DFT results

With r²SCAN+rVV10, we obtain for HfNbTe4 (No. 12) a centre of gravity of the occupied Te 5p states with respect to the Fermi energy of -3.02 eV.

With r²SCAN+rVV10, we obtain for Tl3PbIn3Br8 (No. 166) a calculated minimum direct band gap with spin-orbit coupling of 1.66 eV.

Calculations on LiBaIn (I4/mmm) with r²SCAN yield a Ba 5d projected DOS at the Fermi level (states/eV per Ba atom) of 0.59, an In 5s projected DOS at the Fermi level (states/eV per In atom) of 0.015 and an In 5p projected DOS at the Fermi level (states/eV per In atom) of 0.77.

With r²SCAN, we obtain for Mg2NiAg (P4/mmm) a ΔEf of -0.14 eV per atom.

Calculations on BiPt2O6 (No. 162) with r²SCAN yield a reflectance at 450 nm of 27 %, a reflectance at 550 nm of 25 %, a reflectance at 633 nm of 19 % and a reflectance at 650 nm of 18 %.

With r²SCAN, we obtain for TiNi6In (No. 123) a Ti 3d projected DOS at the Fermi level (states/eV per Ti atom) of 0.18, a Ni 3d projected DOS at the Fermi level (states/eV per Ni atom) of 0.74, an In 5s projected DOS at the Fermi level (states/eV per In atom) of 0.032 and an In 5p projected DOS at the Fermi level (states/eV per In atom) of 0.10.

With r²SCAN, we obtain for Sc4CuIn3 (P4/mmm) an average QTAIM charge of Sc of 1.35 e, an average QTAIM charge of Cu of -1.58 e and an average QTAIM charge of In of -1.27 e.

With r²SCAN+rVV10, we obtain for C14H10F2N2O2 (P21/c) an electric field gradient Vzz at O of -14.5 ×10²¹ V/m², an O-site field-gradient asymmetry parameter of 0.42, an O quadrupolar coupling magnitude of 8.95 MHz, a highest nuclear quadrupole resonance frequency of oxygen of 2.60 MHz, an electric field gradient Vzz at N of -9.25 ×10²¹ V/m² and a N-site field-gradient asymmetry parameter of 0.90.

With r²SCAN, we obtain for Mg3Pd2Sn2 (C2/m) an absorptive part of the interband relative permittivity at 3 eV of 14 and an absorptive part of the interband relative permittivity at 5 eV of 6.4.

With r²SCAN, we obtain for Rb2HfO3 (No. 63) a number of electrons in occupied 4p states per Rb atom of 6.0, a barycentre of the filled part of the Rb 4p band referenced to the valence band edge Ev of -9.65 eV, a number of electrons in occupied 5d states per Hf atom of 1.9, a barycentre of the filled part of the Hf 5d band referenced to the valence band edge Ev of -2.10 eV, a number of electrons in occupied 2p states per O atom of 5.1 and a barycentre of the filled part of the O 2p band referenced to the valence band edge Ev of -1.27 eV.

Calculations on Cu2HgSnTe4 (I-42m) with r²SCAN+rVV10 yield a B/G ratio of 2.56, a speed of sound (longitudinal) of 3.44 km/s, a shear sound velocity of 1.74 km/s, a mean sound speed of 1.95 km/s, a characteristic Debye temperature Θ of 188 K and a minimum phonon thermal conductivity of 0.40 W m-1 K-1.

Calculations on Sr5Fe3F19 (No. 9) with r²SCAN+U shifted to the HSE06 gap yield a photon energy at which the direct absorption coefficient reaches 1 μm⁻¹ of 5.43 eV, a calculated absorption edge offset above Eg of 0.55 eV, a photon energy at which the direct absorption coefficient reaches 10 μm⁻¹ of 6.46 eV, an optical absorption coefficient for vertical transitions at a wavelength of 589 nm of 0.00 per μm and a photovoltaic efficiency limit of a 0.5 μm film from direct optical transitions of 0.0 %.